| crystal | symmetry | theory | computed band gap [eV] |
|---|---|---|---|
| cubic ordered Al$_{0.75}$In$_{0.25}$N | #221 | rVV10 | 2.02 |
| La2LuScO6 | P3m1 | r2SCAN meta-GGA | 3.99 |